Simulation summary

DFT-LDA run on intermetallic BaPdCuGa2 (P4/nmm, no. 129) (remark: doubtful: it includes the strain energy of another functional's geometry) finished: E_f = -0.44 eV atom⁻¹
GGA-PBEsol run on Li2SeO4 (P4_122, no. 91) (remark: doubtful) finished: E_f = -1.41 eV atom⁻¹; vs measured: Li2SeO4 (R-3): formation enthalpy = -1.6697 eV/atom (single crystal, 298.15 K, solution calorimetry)